Calculated properties

1. half-Heusler HfPdSn (space group F-43m): HSE06 lowest ω_opt(Γ) (< 0 if imaginary) 153.2 cm⁻¹
2. SrInF6 (space group Fm-3m): r²SCAN average volume per atom 22.4 Å³/atom
3. ZnSiN2 (space group I-42d): PBEsol bulk modulus K 211 GPa
4. Sr2H2BrI (space group P4mm): r²SCAN average volume per atom 24.3 Å³/atom
5. Cd3MgTe4 (space group P3m1): r²SCAN average volume per atom 34.9 Å³/atom
6. AgPtY2 (space group Fm-3m): r²SCAN heat of formation -0.85 eV per atom
7. AlCoMn (space group P4/nmm): HSE06 net spin moment 1.89 μ_B/atom
8. Ti2BP (space group P63/mmc): PET-OMAD-S (machine-learned potential) Hill shear modulus 103.4 GPa, Hill Young's modulus E_H 255.2 GPa, elastic stiffness c11 249.6 GPa, elastic stiffness c12 93.99 GPa, elastic stiffness c13 112.7 GPa, elastic stiffness c33 313.5 GPa
9. Mg4CdS2Se3 (space group Imm2): AM05 harmonic mean of the directional hole effective masses 0.634 mₑ
10. BeCdHgS3 (space group Cm): DD-r2SCANH theoretical band gap 2.17 eV
11. AuZrGe2 (space group P4/mmm): optB88-vdW DOS within ~0.2 eV of E_F 0.420 states/eV per atom
12. InHf2S (space group R3m), in the Ti2InS lattice: HSE06 theoretical band gap 0.00 eV
13. ZnAg2CdBa (space group F222): LDA DOS within ~0.2 eV of E_F 0.491 states/eV per atom
14. Zn3AuBa (space group I4mm): PBEsol ρλ figure of merit for c-axis transport 19.23 10⁻¹⁶ Ω m²
15. In6GaPAs6 (space group R3m): LDA (remark: doubtful: it includes the strain energy of another functional's geometry) heat of formation -0.22 eV per atom
16. VZr2Si2Ge (space group Cmmm): r²SCAN lowest ω_opt(Γ) (< 0 if imaginary) -54.86 cm⁻¹
17. Fr6S2IBr (space group P-6m2): PET-MAD-S 1.6 (machine-learned potential) lowest ω_opt(Γ) (< 0 if imaginary) -37.35 cm⁻¹
18. TaZr2N3 (space group C2/m): r²SCAN DOS within ~0.4 eV of E_F 0.358 states/eV per atom, highest Gamma-point phonon wavenumber of the calculated cell 560.0 cm⁻¹
19. cesium hexafluoroiodate(V) (space group R-3m): r²SCAN (remark: doubtful: two programs disagree under PBEsol) a 5.865 Å, lattice parameter c 16.32 Å
20. Bi6Ca4O13 (space group Amm2): r²SCAN (remark: without LO-TO splitting) highest optical phonon frequency at Γ 670 cm⁻¹
21. Na2RbCs3Sb2 (space group P3m1): LDA theoretical E_g (direct) 0.309 eV
22. Nb2HfSnS8 (space group P2/m): HSE06+D3(BJ) heat of formation -1.15 eV per atom
23. Al2Fe2Re3Cr (space group Fmmm): HSE06 aggregate shear-wave velocity V_S 3.557 km/s, θ_D from elastic constants 502.3 K
24. CuW (space group P-1): PBEsol EPC constant λ 0.491, conduction-electron mean free path at 300 K 5.191 nm
25. LiBeP (space group P63/mmc): PET-OMat-S (machine-learned potential) (remark: without LO-TO splitting) highest optical phonon frequency at Γ 684 cm⁻¹
26. BiMgLi (space group R-3m): PBEsol (remark: without LO-TO splitting) highest optical phonon frequency at Γ 292 cm⁻¹
27. CoRh (space group Amm2): HSE12 (remark: doubtful: the cell isn't fully relaxed) average volume per atom 13.6 Å³/atom
28. Ta3HfC4 (space group Cmmm): PBEsol (remark: without LO-TO splitting) highest optical phonon frequency at Γ 710 cm⁻¹
29. TiHf2S3Se3 (space group R3): r2SCAN+rVV10 harmonic mean of the directional hole effective masses 0.265 mₑ
30. AgBaGe (space group P4/nmm): HSE06 theoretical band gap 0.00 eV
31. Ca4Rb3CsAs2Sb2 (space group I4mm): PBEsol effective mass of electrons 0.22 mₑ
32. titanium monosulfide (space group P-62m): PBEsol (remark: without LO-TO splitting) highest optical phonon frequency at Γ 445 cm⁻¹